Simulation summary

crystal; space group; system; method; remark; result; experimental value
Nb2NiSi2; Immm; -; GGA-PBEsol; without LO-TO splitting; ω_max(Γ) 489 1/cm; -
Ti4N3; Cmmm; under uniaxial strain of -0.75% in the [010] direction; r²SCAN; -; volume per atom 10.7 Å^3/atom; -
Tl2ZnF4; I4/mmm; -; HSEsol; without LO-TO splitting; ω_max(Γ) 399 1/cm; -
In2Ga3AlP2As4; P1; -; LDA; -; "hole effective mass mh* harmonically averaged over directions 0.146 m0; ΔH_mix relative to Ga5AlP2As4 (R3) and In5AlP2As4 (R3) 10.54 meV/atom"; -
Sc2TiZn; P4/mmm; -; MACE-MPA-0 (machine-learned potential); -; enthalpy of formation -0.13 eV/atom; -
Ta2Co; I4/mcm; -2% (110) biaxial strain; HSE; -; "strain-induced change in total energy 10.32 meV/atom; average in-plane stress (tensile positive) -5.837 GPa"; -
BaCdO2; P3121; -; GGA-PBEsol; without LO-TO splitting; ω_max(Γ) 538 1/cm; -
ordered Cs0.5K0.5MgSb0.25P0.75; I4mm; -; HSE; -; min. optical phonon freq. at Γ (imag. as negative) 45.89 1/cm; -
HfSiC2; P3m1; -; PET-OMAD-S+D3(BJ) (machine-learned potential); -; enthalpy of formation -0.03 eV/atom; -
ordered Ga0.8Al0.2P; I-4m2; -; DD-r2SCANH; -; theoretical electronic band gap 2.39 eV; -
TaV2MoO6; R3; at 5 GPa; r²SCAN; doubtful; min. optical phonon freq. at Γ (imag. as negative) 146.7 1/cm; -
LaRhSi3; Fmm2; -; HISS; -; density of states within about 0.4 eV of the Fermi energy 0.251 states/eV per atom; -
Na3HF2; P-3m1; -; r²SCAN; -; "length of lattice vector a 3.287 Å; unit cell dimension c 8.057 Å; calculated density 2.379 g/cc; mean nearest-neighbor separation 2.318 Å"; -
AgCuZn2; P63/mmc; constrained to the MgCuZn2 lattice; r²SCAN; -; density of states within about 0.2 eV of the Fermi energy 0.350 states/eV per atom; -
BaCa3Pd; Pm-3m; -; r²SCAN; -; volume per atom 39.1 Å^3/atom; -
Cd2SnSiAs4; I-4; -; SOGGA; -; B0 63 GPa; -
BaAlGaB2O7; R3; -; r²SCAN; -; "length of lattice vector a 5.033 Å; unit cell dimension c 25.01 Å; calculated density 3.339 g/cc; mean nearest-neighbor separation 1.564 Å; minimum first-shell distance around Ga 1.747 Å; maximum distance from Ga to its first-shell neighbors 1.858 Å"; -
fcc Al; -; -; BEEF-vdW; -; theoretical electronic band gap 0.00 eV; band gap = 0 eV (a metal, no gap)
PNO; I212121; -; GGA-PBEsol; without LO-TO splitting; ω_max(Γ) 1255 1/cm; -
PdPtH6; R-3; -; r²SCAN; -; density of states within about 0.2 eV of the Fermi energy 0.124 states/eV per atom; -
CrB-type VB; Cmcm; -; HSE; -; min. optical phonon freq. at Γ (imag. as negative) 268.2 1/cm; -
Ba2LaTaSe6; R-3; -; PET-OMat-S (machine-learned potential); -; volume per atom 31.4 Å^3/atom; -
Zn2GaAl; C2/m; -; HSE; -; "density of states within about 0.2 eV of the Fermi energy 0.280 states/eV per atom; mean Fermi velocity ⟨vF⟩ 14.59 10⁵ m/s"; -
Ag2LiGaF6; Fm-3m; -; GGA-PBEsol; -; "Hill-averaged Poisson ratio 0.330; longitudinal sound speed in the polycrystalline material 4.315 km/s; S-wave velocity of the polycrystalline material 2.173 km/s; Debye temperature ΘD from the average sound velocity 320.6 K"; -